InIr₂Sc₄ in R-3m, no. 166, neutral In vacancy (VIn), periodic cell with 49 atoms / HISS / electronic density of states near the Fermi level (within about 0.4 eV): 0.474 states/eV per atom
GaInN₇Sc₅ in R3m, no. 160, Ti on the Sc site (TiSc) (site 3 of 5), 6.67% Ti doping / hybrid DFT (HSE06) / calculated largest E_g near the Fermi energy: 1.099 eV / calculated energy gap between occupied and unoccupied states: 0.000 eV
hP12-tungsten diboride / HISS / electronic density of states near the Fermi level (within about 0.4 eV): 0.205 states/eV per atom
HfTa4VC4 in P2/m, N substituting for C (next to 2 Hf, 3 Ta and 1 V), 1 in 16 / hybrid DFT (HSE06) / electronic density of states near the Fermi level (within about 0.4 eV): 0.268 states/eV per atom
Ag8Ge, (100) film, about 9 Å thick, with Zn for the outermost Ag / hybrid DFT (HSE06) / calculated band-gap energy: 0.00 eV
AgAs₂AuCa₂ in P-6m2, no. 187, (11-20) face, film 4.4 angstroms in thickness / DFT (LDA) / ionization energy: 4.07 eV
ordered Cd₀.₈Hg₀.₂Te in Cm, no. 8 / Stillinger-Weber (force field) / polycrystalline shear modulus in the Voigt-Reuss-Hill approximation: 18.74 GPa / Hill-averaged Young's modulus: 49.02 GPa / Poisson's ratio ν_H in the Hill approximation: 0.308 / v_L (polycrystal): 3.273 km/s / shear sound speed (polycrystalline): 1.724 km/s / Θ_D (elastic): 177.3 K
Cs₂GeSe₄ in P-1, no. 2, neutral Ge vacancy (VGe), periodic cell with 28 atoms / DD-RSH-CAM / calculated largest E_g near the Fermi energy: 2.633 eV / calculated energy gap between occupied and unoccupied states: 2.633 eV
AgGeInS₄ in I-4, no. 82, Se on the S site (SeS), substituted fraction x = 1/20 / DFT (PBEsol) / substitutional energy: 0.18 eV
IrP₂ (iridium diphosphide) in P2₁/c, no. 14, Sb on the P site (SbP) (site 2 of 2), 12.5% Sb doping / hybrid DFT (HSE06) / calculated largest E_g near the Fermi energy: 0.926 eV / calculated energy gap between occupied and unoccupied states: 0.926 eV; vs lab value: undoped IrP2 (arsenopyrite, P21/c): optical gap 1.0 eV (powder, 295 K, approximate, diffuse reflectance)
GaMgSc in P6₃/mmc, no. 194, (10-10) face, film 8.2 angstroms in thickness / optB88-vdW / E_vac − E_F: 3.91 eV
AlOZr₆ in R-3, no. 148, neutral O vacancy (VO), periodic cell with 32 atoms / SG4 / electronic density of states near the Fermi level (within about 0.4 eV): 0.990 states/eV per atom